Calculated properties

Within PBEsol, Sn3SiSSe7 (P1) (remark: doubtful: it includes the strain energy of another functional's geometry) is found to have an E_mix (ref. Sn4SSe7 and Si4SSe7, both C2) of -0.044 meV atom⁻¹.